Q: What does MACE-MPA-0 (machine-learned potential) give for BaSc2HfO6 [R32]?
A: The average volume per atom is 13.5 Å³ per atom.

Task: estimate the GGA-PBE result for Sr2ZrTiO6 [Fm-3m].
Answer: average volume per atom 13.4 Å³ per atom